Computed values

| Formula | Symmetry | Method | Remark | Harmonic mean of the directional hole effective masses [m₀] |
|---|---|---|---|---|
| YTaBr7Cl | P1, triclinic | PBE+D3(BJ) | doubtful | 1.614 |